orthorhombic ordered Sn0.375Si0.125Ge0.5 (space group Amm2, #38), neutral Ge vacancy (site 3 of 3), 32-atom simulation cell / hybrid DFT (HSE06) / average DOS within approximately ±0.4 eV of the Fermi level: 0.162 states/eV per atom
trigonal C3Si2W (space group P3m1, #156), neutral interstitial H, 24-atom simulation cell / TM / average DOS within approximately ±0.4 eV of the Fermi level: 0.284 states/eV per atom
monoclinic Al3As5Ga3N (space group Pm, #6), neutral As vacancy (site 4 of 5), 24-atom simulation cell / optB88-vdW / average DOS within approximately ±0.4 eV of the Fermi level: 0.111 states/eV per atom
rhombohedral lithium niobium oxide (Li8NbO6) (space group R-3, #148), S incorporated on the O sublattice, dopant: S, 16.7% / LAK (remark: doubtful: a missing or small moment may come from starting with too little spin, or none) / average DOS within approximately ±0.4 eV of the Fermi level: 0.234 states/eV per atom
rhombohedral strontium iridium germanide (Sr2IrGe) (space group R3m, #160), Ni incorporated on the Ir sublattice, dopant: Ni, 14.3% / hybrid DFT (HSE06) / average DOS within approximately ±0.4 eV of the Fermi level: 0.642 states/eV per atom
tetragonal scandium zirconium telluride (ScZrTe) (space group P4/nmm, #129) / HISS / average DOS within approximately ±0.4 eV of the Fermi level: 0.469 states/eV per atom
NaHf2ZrO6 (space group Cm) / DFT (r2SCAN) / average DOS within approximately ±0.4 eV of the Fermi level: 0.263 states/eV per atom
orthorhombic vanadium titanium molybdenum sulfide (V2TiMoS8) (space group Pmm2, #25), Cd incorporated on the vanadium sublattice (site 2 of 2), 1 out of 4 / DFT (LDA) / average DOS within approximately ±0.4 eV of the Fermi level: 0.645 states/eV per atom / spin polarization P close to the Fermi level: 10.10 % / total spin magnetic moment of the cell: 2.382 μB / largest local magnetic moment (spin contribution): 0.857 μB